First-principles data

Sn in Al32Ga12In4N48 was studied in HSE (32% exact exchange), where its excess energy over the unstrained binary constituents equals 50 meV per cation.
the sulfur defect in Al41Ga2In5N48 was studied in HSE (32% exact exchange), where its excess energy over the unstrained binary constituents equals 58 meV per cation.
the tin defect in Al18Ga28In2N48 was studied in HSE (32% exact exchange), where its excess energy over the unstrained binary constituents equals 29 meV per cation.
C in Al16Ga32N48 at −0.5% strain was studied in HSE (32% exact exchange), where its excess energy over the unstrained binary constituents equals 15 meV per cation.
Al15Ga33N48:Ge at a strain of +1% was studied in HSE (32% exact exchange), where its excess energy over the unstrained binary constituents equals 4 meV per cation.
Within HSE (32% exact exchange), the tin defect in Al36Ga6In6N48 is found to have an excess energy over the unstrained binary constituents of 71 meV per cation.
Ge in Al12Ga36N48 at +2% strain was studied in HSE (32% exact exchange), where its excess energy over the unstrained binary constituents equals 10 meV per cation.
Al48N48:Se at a strain of +1.3% was studied in HSE (32% exact exchange), where its excess energy over the unstrained binary constituents equals 0 meV per cation.
Within HSE (32% exact exchange), Al39Ga9N48:S at a strain of −2% is found to have an excess energy over the unstrained binary constituents of 48 meV per cation.
Sn in Al35Ga10In3N48 was studied in HSE (32% exact exchange), where its excess energy over the unstrained binary constituents equals 43 meV per cation.
Within HSE (32% exact exchange), S in Al42Ga6N48 is found to have an excess energy over the unstrained binary constituents of 4 meV per cation.
Al46B2N48:S at a strain of +1% was studied in HSE (32% exact exchange), where its excess energy over the unstrained binary constituents equals 70 meV per cation.
Al20Ga28N48:Sn at a strain of −1% was studied in HSE (32% exact exchange), where its excess energy over the unstrained binary constituents equals 26 meV per cation.
Al30Ga16B2N48:Sn at a strain of +1% was studied in HSE (32% exact exchange), where its excess energy over the unstrained binary constituents equals 80 meV per cation.
Within HSE (32% exact exchange), the sulfur defect in Al28Ga20N48 is found to have an excess energy over the unstrained binary constituents of 11 meV per cation.
Within HSE (32% exact exchange), the carbon defect in Al34Ga6In8N48 is found to have an excess energy over the unstrained binary constituents of 86 meV per cation.
Al26Ga20B2N48:Ge at a strain of +1% was studied in HSE (32% exact exchange), where its excess energy over the unstrained binary constituents equals 79 meV per cation.
Ge in Al35Ga12In1N48 at −2% strain was studied in HSE (32% exact exchange), where its excess energy over the unstrained binary constituents equals 60 meV per cation.
Al17Ga31N48:C at a strain of −0.5% was studied in HSE (32% exact exchange), where its excess energy over the unstrained binary constituents equals 15 meV per cation.
Se in Al36Ga12N48 at +2% strain was studied in HSE (32% exact exchange), where its excess energy over the unstrained binary constituents equals 15 meV per cation.
Within HSE (32% exact exchange), Al10Ga36In2N48:O at a strain of +1.5% is found to have an excess energy over the unstrained binary constituents of 20 meV per cation.
Within HSE (32% exact exchange), Ge in Al40Ga8N48 at −1% strain is found to have an excess energy over the unstrained binary constituents of 20 meV per cation.
Al36Ga10B2N48:S at a strain of +1% was studied in HSE (32% exact exchange), where its excess energy over the unstrained binary constituents equals 75 meV per cation.
Al41Ga7N48:S at a strain of −1% was studied in HSE (32% exact exchange), where its excess energy over the unstrained binary constituents equals 19 meV per cation.